Task: estimate the DD-r2SCAN result for Br_{O} in m-hafnium dioxide (O site type: 3 × Hf at mean 2.08 Å, spin polarization 1 μB at q = 0 and 0 μB at q = -1).
Answer: ΔQ (0/-1) 1.97 amu^½ Å and largest shift in atomic position between the relaxed 0 and -1 charge states 0.13 angstrom

Q: What does DFT (r2SCAN) give for Mn_{La} in A-lanthanum(III) oxide (net magnetization 2 μB (q = +4), 1 μB (q = +3)) (remark: the spin is unsure; may be a broken-symmetry spin state; one charge would lose its carrier to a band)?
A: The ΔQ (+4/+3) is 3.38 amu^½ Å and the largest shift in atomic position between the relaxed +4 and +3 charge states is 0.28 angstrom.

Q: What does DFT (r2SCAN) give for Pt on Si's site in diamond cubic Si (space group Fd-3m) (net spin 0 μB at charge 0 and 1 μB at charge -1) (remark: the spin is unsure)?
A: The ΔQ (0/-1) is 3.32 amu^½ Å and the largest shift in atomic position between the relaxed 0 and -1 charge states is 0.18 angstrom.

Q: What does HISS give for Pt_{Ge} in diamond-cubic germanium (space group Fd3̄m, #227) (net magnetization 0 μB (q = 0), 1 μB (q = -1)) (remark: the spin is unsure)?
A: The ΔQ (0/-1) is 5.57 amu^½ Å and the largest shift in atomic position between the relaxed 0 and -1 charge states is 0.21 angstrom.

Q: What does DD-r2SCAN give for Oᵢ-Hᵢ in beta-trisilicon tetranitride (total spin moment of 1 μB in the -2 charge state and 0 μB in the -3 charge state, with a metastable structure in the -2 charge state) (remark: one charge is never the lowest (negative U); the pair isn't bound at some charges)?
A: The ΔQ (-2/-3) is 1.78 amu^½ Å and the largest shift in atomic position between the relaxed -2 and -3 charge states is 0.39 angstrom.

Q: What does hybrid DFT (HSE06) give for interstitial H in zinc-blende SiGe (space group F-43m) (an ordered alloy, net spin 0 μB at charge +1 and 1 μB at charge 0, in a metastable form at charge 0) (remark: one charge is never the lowest (negative U))?
A: The ΔQ (+1/0) is 1.14 amu^½ Å and the largest shift in atomic position between the relaxed +1 and 0 charge states is 0.09 angstrom.

Q: What does hybrid DFT (HSE06) give for Mo_{Zr} in monoclinic zirconium oxide (net magnetization 0 μB (q = +2), 1 μB (q = +1))?
A: The ΔQ (+2/+1) is 1.64 amu^½ Å and the largest shift in atomic position between the relaxed +2 and +1 charge states is 0.16 angstrom.

Task: estimate the HISS result for Agᵢ in 4H-carborundum (total spin moment of 1 μB in the +2 charge state and 0 μB in the +1 charge state, with a metastable structure in the +1 charge state).
Answer: ΔQ (+2/+1) 0.71 amu^½ Å and largest shift in atomic position between the relaxed +2 and +1 charge states 0.06 angstrom

Q: What does hybrid DFT (HSE06) give for hydrogen interstitial close to the amorphous HfO₂/amorphous In₃GaZn₂O₈ interface (d = 0.1 Å from interface 2 into a-HfO₂, bonding: 1 O (q = +1), 1 Hf + 1 In (q = -1)) (remark: one site in one model; one charge is only metastable; its depth differs with its charge; this method missed its lab check; includes rebonding)?
A: The ΔQ (+1/-1) is 10.6 amu^½ Å.

Task: estimate the hybrid DFT (HSE06) result for Be on In's site in bixbyite In2O3 (space group Ia-3) (on the In site with 6 O neighbours at a mean 2.19 Å, net spin 2 μB at charge +1 and 1 μB at charge 0) (remark: the same atoms are lower as another defect).
Answer: ΔQ (+1/0) 2.95 amu^½ Å and largest shift in atomic position between the relaxed +1 and 0 charge states 0.16 angstrom

Q: What does HISS give for Ir_{Ga} in indium gallium zinc oxide (InGaZnO₄) (space group P2/m, #10) (ordered cation arrangement, net magnetization 1 μB (q = +1), 2 μB (q = 0))?
A: The ΔQ (+1/0) is 2.29 amu^½ Å and the largest shift in atomic position between the relaxed +1 and 0 charge states is 0.24 angstrom.

Q: What does HSE06+D3(BJ) give for an extra hydrogen atom in an interstitial position near the boundary between HfO₂ (amorphous) and WS₂ (monolayer) (0.4 Å into the monolayer WS2 from interface 2, bonded to 1 O at charge +1, bonded to 1 Hf at charge -1) (remark: one site in one model; one charge is only metastable; this method missed its lab check; includes rebonding)?
A: The ΔQ (+1/-1) is 20.6 amu^½ Å.

Q: What does hybrid DFT (HSE06) give for Hᵢ-Hf_{Si} in quartz (silicon dioxide) (space group P3₂21, #154) (net magnetization 0 μB (q = +1), 1 μB (q = 0)) (remark: one charge is never the lowest (negative U))?
A: The ΔQ (+1/0) is 4.64 amu^½ Å and the largest shift in atomic position between the relaxed +1 and 0 charge states is 0.33 angstrom.

Task: estimate the HISS result for N_{O} in β-gallia (O site type: 3 × Ga at mean 1.91 Å, spin polarization 1 μB at q = +4 and 0 μB at q = +3) (remark: it has rearranged away from the named sites; the same atoms are lower as another defect; one charge is never the lowest (negative U); the spin is unsure).
Answer: ΔQ (+4/+3) 3.27 amu^½ Å and largest shift in atomic position between the relaxed +4 and +3 charge states 0.32 angstrom

Task: estimate the hybrid DFT (HSE06) result for O interstitial near the interfaces of HfO₂ on SiO₂ on Si(110) (0.7 Å into the amorphous SiO2 from interface 3, the second interface of SiO2 with HfO2, bonded to 1 Hf + 1 O at charge 0, bonded to 3 Hf at charge -2) (remark: one site in one model; one charge is only metastable; a lower state of another sort isn't counted; the defect moves or rebonds away from this site; its depth differs with its charge; this method missed its lab check; includes rebonding).
Answer: ΔQ (-1/-2) 16.6 amu^½ Å

Task: estimate the DFT (r2SCAN) result for P_{O} in sapphire (aluminium oxide) (net magnetization 0 μB (q = +5), 1 μB (q = +4)) (remark: it has rearranged away from the named sites; an unsure charge correction).
Answer: ΔQ (+5/+4) 1.57 amu^½ Å and largest shift in atomic position between the relaxed +5 and +4 charge states 0.16 angstrom

Task: estimate the DFT (r2SCAN) result for Si on N's site in wurtzite AlN (space group P63mc) (net spin 1 μB at charge +4 and 2 μB at charge +3) (remark: it has rearranged away from the named sites; one charge is never the lowest (negative U); an unsure charge correction).
Answer: ΔQ (+4/+3) 4.63 amu^½ Å and largest shift in atomic position between the relaxed +4 and +3 charge states 0.71 angstrom

Q: What does hybrid DFT (HSE06) give for a Ga vacancy near the interface of pseudomorphic Al0.5Ga0.5N on GaN(0001) (6.0 Å into the Al0.5Ga0.5N from interface 2, the N face, (000-1), of GaN against Al0.5Ga0.5N, at a site bonded to 4 N) (remark: one site in one model; the defect moves or rebonds away from this site; this method missed its lab check; includes rebonding)?
A: The ΔQ (+3/0) is 11.3 amu^½ Å.

Task: estimate the hybrid DFT (HSE06) result for a Ge dangling bond (backed by two Ge and one O) near the interface of Al2O3 on Ge(001) (0.2 Å into the Ge from interface 2, the lower (001) face of Ge against Al2O3) (remark: one site in one model; this method failed its lab check on Si and SiC; includes rebonding).
Answer: ΔQ (+1/-1) 13.2 amu^½ Å

Q: What does HISS give for interstitial N in wurtzite ZnO (space group P63mc) (net spin 1 μB at charge +2 and 2 μB at charge +1, in a metastable form at charge +2) (remark: one charge is never the lowest (negative U))?
A: The ΔQ (+2/+1) is 4.14 amu^½ Å and the largest shift in atomic position between the relaxed +2 and +1 charge states is 0.32 angstrom.

Q: What does DD-r2SCAN give for Tiᵢ in wurtzite gallium(III) nitride (net magnetization 1 μB (q = +3), 2 μB (q = +2))?
A: The ΔQ (+3/+2) is 7.29 amu^½ Å and the largest shift in atomic position between the relaxed +3 and +2 charge states is 0.73 angstrom.

Q: What does hybrid DFT (HSE06) give for interstitial H near the interface of SiO2 on Si(001) under 1.5% biaxial compression (0.5 Å into the amorphous SiO2 from interface 1, bonded to 1 Si at charge +1, bonded to 1 Si at charge -1) (remark: one site in one model; one charge is only metastable; a lower state of another sort isn't counted; this method missed its lab check; includes rebonding)?
A: The ΔQ (+1/-1) is 12.3 amu^½ Å.

Q: What does DFT (r2SCAN) give for Mo_{C} in carbon (C) (space group Fd3̄m, #227) (net magnetization 2 μB (q = 0), 1 μB (q = -1))?
A: The ΔQ (0/-1) is 0.18 amu^½ Å and the largest shift in atomic position between the relaxed 0 and -1 charge states is 0.01 angstrom.

Q: What does hybrid DFT (HSE06) give for interstitial H near the interface of Al2O3 on Si(001) (0.2 Å into the Si from interface 2, the lower (001) face of Si against Al2O3, bonded to 1 O at charge +1, bonded to 1 Si at charge -1) (remark: one site in one model; not converged with the cell's size; its depth differs with its charge; this method missed its lab check; includes rebonding)?
A: The ΔQ (+1/-1) is 15.5 amu^½ Å.

Task: estimate the hybrid DFT (HSE06) result for hydrogen interstitial close to the amorphous Al₂O₃/amorphous InGa₃Zn₂O₈ interface (site in a-Al₂O₃ at 2.6 Å from interface no. 1, bound to 1 O in the +1 state and to 1 Al in the -1 state) (remark: one site in one model; one charge is only metastable; this method missed its lab check; includes rebonding).
Answer: ΔQ (+1/-1) 12.8 amu^½ Å

Q: What does hybrid DFT (HSE06) give for V_O near the interface of SiO₂ on Si₀.₇₅Ge₀.₂₅(110), Si₀.₇₅Ge₀.₂₅ lattice-matched in plane to Si (d = 0.6 Å from interface 2 into a-SiO₂, local coordination 2 × Si) (remark: one site in one model; one charge is only metastable; not converged with the cell's size; this method missed its lab check; includes rebonding)?
A: The ΔQ (+2/0) is 15.2 amu^½ Å.

Q: What does hybrid DFT (HSE06) give for H interstitial near the nitrided SiO₂/4H-SiC interface on the polar faces (2.1 Å into the 4H-SiC from interface 2, the C face, (000-1), of 4H-SiC against nitrided SiO2, bonded to 1 C at charge +1, bonded to 1 C at charge -1) (remark: one site in one model; this method missed its lab check; includes rebonding)?
A: The ΔQ (+1/0) is 13.0 amu^½ Å.

Task: estimate the hybrid DFT (HSE06) result for interstitial H near the interface of amorphous Al2O3 on β-Ga2O3(-201) (4.0 Å into the β-Ga2O3 from interface 2, bonded to 1 O at charge +1, bonded to 2 Ga at charge -1) (remark: one site in one model; one charge is only metastable; this method missed its lab check; includes rebonding).
Answer: ΔQ (+1/-1) 5.2 amu^½ Å

Q: What does DFT (r2SCAN) give for Hᵢ in sinoite (disilicon dinitride oxide) (net magnetization 1 μB (q = 0), 0 μB (q = -1)) (remark: one charge is never the lowest (negative U))?
A: The ΔQ (0/-1) is 3.56 amu^½ Å and the largest shift in atomic position between the relaxed 0 and -1 charge states is 1.42 angstrom.